Calculated properties

Compound & Space group & Case & Functional & Remark & Result & measured \\
\hline
CuAu-ordered InGaP2 & P-4m2 & +2% biaxial strain in the (001) plane & DFT-PBE & doubtful & static permittivity 15 & - \\
CaTiO3 & Amm2 & - & GW (G0W0@PBE) & - & calculated band gap 4.0 eV & CaTiO3 (Pnma): band gap = 3.4 eV \\